An ordered monolayer of the sulfonic acid C4H10O3S (R-SO3H → RSO3* + ½ H2, R = butyl) on pristine (111) facet of Ni (3.85 molecules per nm², 1 per cell) was studied in rev-vdW-DF2 (remark: not checked against measurements; uncertain by about 0.2 μB), where its adsorption-induced change in the spin magnetic moment of the ferromagnetic slab equals 0.2 μB per molecule.